{"formula": "lead chloride iodide (PbICl)", "sg": "#62", "xc": "r2SCAN+rVV10", "remark": "without LO-TO splitting", "highest phonon wavenumber at q = 0 (without LO–TO splitting) [cm^-1]": 186}